Computed values

Within PBE+D3(BJ), Cd$_{2}$SbBr (P3m1) is found to have a N(E) within ~0.4 eV of E$_{F}$ of 0.234 states/eV per atom.
Within r2SCAN+rVV10, Hf5S3Se7 (P3m1) is found to have a calculated E$_{gap}$ of 0.71 eV.
Within HSE06@PBE, K$_{2}$BiNbO$_{6}$ (Fm$\bar{3}$m) (on the lattice of K2TaNbO6) is found to have a calculated lowest direct bandgap of 3.011 eV.
Within PET-OMat-S (machine-learned potential), MoRh$_{9}$ (P$\bar{6}$m2) is found to have an E$_{form}$ of -0.02 eV atom⁻¹.
Within GFN1-xTB (tight binding), B$_{6}$N$_{5}$P (R3) (-2.4% biaxial strain in the (0001) plane) is found to have a harmonic mean of the directional hole effective masses of 1.001 m0, a strain energy E$_{s}$ of 22.25 meV atom⁻¹ and an average in-plane stress (tensile positive) of -22.69 GPa.
Li$_{2}$NbBiO$_{6}$ (R$\bar{3}$) (-3% biaxial strain in the (11-20) plane, other dimensions held) was studied in DFT-PBEsol, where its strain energy E$_{s}$ equals 21.09 meV atom⁻¹ and its average in-plane stress (tensile positive) equals -10.73 GPa.
Within DFT-PBE, Fe$_{3}$Ga$_{2}$C (P4$_{1}$32) is found to have a net magnetic moment μ of 0.71 Bohr magnetons per atom.
Within DFT-PBEsol, InGa$_{2}$AlO$_{6}$ (Cm) (+1.6% biaxial strain in the (001) plane, other dimensions held) is found to have a strain energy E$_{s}$ of 5.908 meV atom⁻¹ and an average in-plane stress (tensile positive) of 5.530 GPa.